Calculated properties

Q: What does PET-MAD-S 1.6 (machine-learned potential) give for InNaSiF6 (P312)?
A: The formation energy is -3.03 eV per atom.

Q: What does r²SCAN give for Ga4Al2SbAs5 (C2)?
A: The formation energy is 0.02 eV per atom.

Q: What does r2SCAN+rVV10 give for ZnHgMg2Te4 (Pmm2)?
A: The formation energy is -0.67 eV per atom.

Q: What does rVV10 give for TaRbSI4 (C2)?
A: The formation energy is -1.17 eV per atom.

Q: What does PET-MAD-S 1.6+D3(BJ) (machine-learned potential) give for LaHAt2 (P6_3/mmc)?
A: The formation energy is -1.45 eV per atom.

Task: estimate the SevenNet-0 (machine-learned potential) result for Ga2Al2P3Bi (P3m1).
Answer: formation energy -0.35 eV per atom

Task: estimate the HSE06 result for η-Hf3N2 (R-3m).
Answer: formation energy -1.52 eV per atom

Task: estimate the SCAN result for HfS2 (Pca2_1) (remark: doubtful: it includes the strain energy of another functional's geometry).
Answer: formation energy -1.68 eV per atom

Task: estimate the LDA result for ZnCd3As4P4 (P1).
Answer: formation energy -0.05 eV per atom

Q: What does PBEsol give for SrAgO2 (P4/mmm)?
A: The formation energy is -1.58 eV per atom.

Q: What does SOGGA give for Ni2HfMg (Fm-3m)?
A: The formation energy is -0.33 eV per atom.

Task: estimate the SevenNet-l3i5+D3(BJ) (machine-learned potential) result for La3HF2Cl6 (Cm).
Answer: formation energy -2.74 eV per atom

Task: estimate the r²SCAN result for Pb6S2SeTe3 (C2/m).
Answer: formation energy -0.58 eV per atom

Task: estimate the HSE06 result for AgCuLaGe2 (I-4m2) (remark: doubtful: it includes the strain energy of another functional's geometry).
Answer: formation energy -0.55 eV per atom

Task: estimate the HSE06 result for SnTi3 (Pm-3n) (remark: doubtful: it includes the strain energy of another functional's geometry).
Answer: formation energy -0.27 eV per atom

Q: What does SevenNet-0 (machine-learned potential) give for Ba3SrS4 (R-3m)?
A: The formation energy is -2.13 eV per atom.